Compound	Symmetry	System	Theory	Surface energy [J/m²]
AgCd2InSe4	I-42m	(001) surface	DFT-r2SCAN	0.43
Ta2B	I4/m	(001) surface	DFT-r2SCAN	3.07
Nb3Te	Pm-3n, no. 223	(110) slab	r2SCAN+rVV10	1.89
Ga2Au3Cs	Pnma, no. 62	(011) slab	DFT-r2SCAN	0.52
In2TeO6	P321, no. 150	(03-32) slab	DFT-r2SCAN	1.39
VCu3Te2Se2	Cmm2, no. 35	(110) slab	r2SCAN+rVV10	0.59
ZrFeSb	F-43m	(111) surface	DFT-r2SCAN	1.47
Y2CaS4	Pnma, no. 62	(001) slab	DFT-r2SCAN	0.67